Simulation summary

crystal	symmetry	case	functional	theoretical minimum direct band gap [eV]
Ga2AlB3N6	No. 38	at 1.5 GPa	optB88-vdW	2.310